Computed values

| Formula | Symmetry | System | Theory | Result |
|---|---|---|---|---|
| InSH | Pm | +1% strain applied along the [001] axis | rev-vdW-DF2 | computed lowest direct band-gap energy E_dir 1.598 eV |
| CsBe2I5 | C2 | - | r²SCAN | heat of formation -1.1 eV atom⁻¹ |